Compound	Symmetry	System	Method	Remark	Result
Fe6Co3PtNi2	P4/mmm	Pd substituting for Ni, 25% Pd	DFT-LDA	-	D(E) averaged from about 0.4 eV below to about 0.4 eV above E_F 1.147 states/eV per atom; spin polarization near the Fermi level -37.07 %; net spin magnetisation per cell 43.54 μ_B; maximum local spin moment 2.626 μ_B
WMo3Ru12	P-6m2	neutral Mo-on-Ru antisite (next to 3 Mo, 8 Ru and 1 W), 48-atom cell	r²SCAN	-	D(E) averaged from about 0.4 eV below to about 0.4 eV above E_F 0.941 states/eV per atom
LaScGe₂O₇	C2	Va_{O} (q = 0) (site 2 of 4), 33-atom cell, chemical potentials of the pure elements	vdW-DF-cx	doubtful: it includes the strain energy of another functional's geometry	E_f 3.45 eV
Ti3TaSn2	P-3m1	-	SevenNet-l3i5 (machine-learned potential)	-	second-order elastic constant C44 17.54 GPa; polycrystalline Poisson's ratio ν (Hill average) 0.401; longitudinal sound speed in the polycrystalline material 4.194 km s⁻¹; transverse acoustic velocity v_T in polycrystalline form 1.706 km s⁻¹; Θ_D (elastic) 217.4 K
MgLa2GeO6	R-3	C substituting for O, 8.33% C	GGA-PBEsol	doubtful	computed largest E_g near the Fermi energy 1.472 eV
TiAgCu₄	F-43m	Li_{Cu}, 1 in every 16 substituted	r²SCAN+SOC	-	D(E) averaged from about 0.4 eV below to about 0.4 eV above E_F 0.558 states/eV per atom
Ta₂NbMo₅	I4/mmm	(100) surface plane, 11.2 Å thick layer	r²SCAN	-	D(E) averaged from about 0.2 eV below to about 0.2 eV above E_F 0.704 states/eV per atom
HfFePtAl	F-43m	-	GGA-PBEsol	-	net magnetization 0.25 Bohr magnetons per atom
NiAgIn₄	P4/mmm	Ni_{Ag} (q = 0), supercell size: 24 atoms	HSE03	-	D(E) averaged from about 0.4 eV below to about 0.4 eV above E_F 0.358 states/eV per atom
pyrite-type PtN₂	-	-	MN15	-	computed largest E_g near the Fermi energy 4.211 eV; computed energy gap between occupied and unoccupied states 4.211 eV
Y₃CuGeSe₇	P6₃	-	DD-r²SCANH	-	computed largest E_g near the Fermi energy 2.221 eV; computed energy gap between occupied and unoccupied states 2.221 eV
Ti₄FePd₃	P4/mmm	(110) surface plane, 8.0 Å thick layer	GGA-PBEsol	-	E_surf 2.09 J/m^2
TaMo₃SeS₅Te₂	Cm	-	r²SCAN+D3(BJ)	-	density 6.525 g/cm³; mean NN distance 2.472 angstrom; cell parameter a 26.62 angstrom; b-axis lattice constant 3.266 angstrom; cell parameter along the c axis 5.731 angstrom; interaxial angle β in the conventional cell 100.2 degrees
MgAl₂O₄	Cmcm	Na_{Al}, 1 in every 12 substituted	r²SCAN	-	net spin magnetisation per cell 2 μ_B; maximum local spin moment 0.523 μ_B
NaAgCl₆	P-1	Liᵢ (q = 0), supercell size: 32 atoms	r²SCAN+D3(BJ)	-	computed largest E_g near the Fermi energy 1.241 eV; computed energy gap between occupied and unoccupied states 0.034 eV
brownmillerite Ca₂Al₂O₅	-	Ru_{Al} (4-fold site), 1 in every 8 substituted	DD-RSH-CAM	doubtful	computed largest E_g near the Fermi energy 4.851 eV